r2SCAN with spin-orbit coupling gives Li2HgI4 (Pmm2) a VBM k-linear spin-splitting strength (r2SCAN+SOC) of 0.17 eV Å and a valence-band-edge valley splitting calculated with r²SCAN of 0.000 meV. r2SCAN with spin-orbit coupling predicts that Pb3MgZnTe5 (R3m) has a VBM k-linear spin-splitting strength (r2SCAN+SOC) of 2.39 eV Å and a valence-band-edge valley splitting calculated with r²SCAN of 0.000 meV.